{"compound": "gas-phase reaction CHCl3 → CCl3 + H", "method": "a collision-limit estimate on PBE0-D3(BJ)", "remark": "not checked against measurements", "upper bound on log10(k∞/s⁻¹) at 200 °C": -23.8, "upper bound on log10(k∞/s⁻¹) at 300 °C": -16.7, "upper bound on log10(k∞/s⁻¹) at 400 °C": -11.6}
{"compound": "gas-phase reaction [Cu(NEt2)]2 → 2 Cu(NEt2)", "method": "a collision-limit estimate on PBE0-D3(BJ)", "remark": "not checked against measurements", "upper bound on log10(k∞/s⁻¹) at 200 °C": -6.9, "upper bound on log10(k∞/s⁻¹) at 300 °C": -2.2, "upper bound on log10(k∞/s⁻¹) at 400 °C": 1.0}
{"compound": "gas-phase reaction SnCl2 → SnCl + Cl", "method": "a collision-limit estimate on ωB97M-V//PBE0-D3(BJ)", "remark": "not checked against measurements; spin-orbit coupling is treated only roughly", "upper bound on log10(k∞/s⁻¹) at 200 °C": -26.0, "upper bound on log10(k∞/s⁻¹) at 300 °C": -18.8, "upper bound on log10(k∞/s⁻¹) at 400 °C": -13.6}
{"compound": "gas-phase reaction Al(NHMe)3 → Al(NHMe)2 + NHMe", "method": "a collision-limit estimate on ωB97M-V//PBE0-D3(BJ)", "remark": "not checked against measurements", "upper bound on log10(k∞/s⁻¹) at 200 °C": -27.0, "upper bound on log10(k∞/s⁻¹) at 300 °C": -18.9, "upper bound on log10(k∞/s⁻¹) at 400 °C": -13.2}
{"compound": "the gas-phase reaction MnEt(CO)5 → MnEt(CO)4 + CO", "method": "a collision-limit estimate on ωB97M-V//PBE0-D3(BJ)", "remark": "not checked against measurements", "upper bound on log10(k∞/s⁻¹) at 200 °C": 8.2, "upper bound on log10(k∞/s⁻¹) at 300 °C": 9.8, "upper bound on log10(k∞/s⁻¹) at 400 °C": 10.9}
{"compound": "gas-phase reaction Zr(CF3)(NMe2)3 → Zr(NMe2)3 + CF3", "method": "a collision-limit estimate on ωB97M(2)//PBE0-D3(BJ)", "remark": "not checked against measurements", "upper bound on log10(k∞/s⁻¹) at 200 °C": -18.5, "upper bound on log10(k∞/s⁻¹) at 300 °C": -11.9, "upper bound on log10(k∞/s⁻¹) at 400 °C": -7.3}
{"compound": "gas-phase reaction Si(NMe2)2(OiPr)2 → Si(NMe2)2(OiPr) + OiPr", "method": "a collision-limit estimate on PBE0-D3(BJ)", "remark": "not checked against measurements", "upper bound on log10(k∞/s⁻¹) at 200 °C": -33.3, "upper bound on log10(k∞/s⁻¹) at 300 °C": -23.8, "upper bound on log10(k∞/s⁻¹) at 400 °C": -17.1}
{"compound": "gas-phase reaction Te(OtBu)2 → Te(OtBu) + OtBu", "method": "a collision-limit estimate on ωB97M-V//PBE0-D3(BJ)", "remark": "not checked against measurements", "upper bound on log10(k∞/s⁻¹) at 200 °C": -6.1, "upper bound on log10(k∞/s⁻¹) at 300 °C": -1.5, "upper bound on log10(k∞/s⁻¹) at 400 °C": 1.7}